Computed values

Task: estimate the r2SCAN on HSE06 geometries result for Sn incorporated on the Hf sublattice paired with Sr incorporated on the Hf sublattice in monoclinic hafnia [P21/c] (charge -1, spin 1/2, about C1 symmetry, nucleus: O with 3 Hf at 2.05 to 2.12 Å, 2.71 Å from the atom with the most spin) (remark: this charge is never the stable one).
Answer: ¹⁷O NQCC -0.53 MHz and spin-up minus spin-down electron count in the atom's Voronoi cell 0.026 electrons

Q: What does r2SCAN on HSE06 geometries give for Mg on Al's site next to interstitial Cu in α-Al2O3 [R-3c] (charge +1, spin 1/2, about C1 symmetry, nucleus: O with 4 Al at 1.93 to 2.07 Å and 1 Cu at 1.95 Å, 1.95 Å from the atom with the most spin)?
A: The ¹⁷O NQCC is 2.44 MHz and the spin-up minus spin-down electron count in the atom's Voronoi cell is 0.091 electrons.